First-principles data

According to PBEsol on HSE06 geometries, a substitutional S impurity at the N site next to a N vacancy defect in AlN (charge -1, spin 1/2, about C1 symmetry, nucleus: Al with 2 N at 1.97 to 2.00 Å, 1 S at 2.33 Å and 1 Al at 2.45 Å, 2.81 Å from the atom with the most spin) has a ²⁷Al CQ of -8.04 MHz and a spin density integrated over the atom's Voronoi cell of 0.175 electrons.
According to HSE06 hybrid DFT, C on O's site next to Zn on Al's site in alpha-Al2O3 (R-3c) (charge +2, spin 1/2, about C1 symmetry, nucleus: Al with 5 O at 1.84 to 1.99 Å and 1 C at 2.18 Å, 2.18 Å from the atom with the most spin) has a ²⁷Al CQ of 5.18 MHz, a ηQ of 0.10, a spin density integrated over the atom's Voronoi cell of 0.028 electrons, a net s-electron spin within the atom's projector augmented-wave sphere of 0.002 electrons, a spin-up minus spin-down p occupation in the atom's PAW sphere of 0.009 electrons and a d-orbital spin population in the atom's PAW sphere of 0.008 electrons.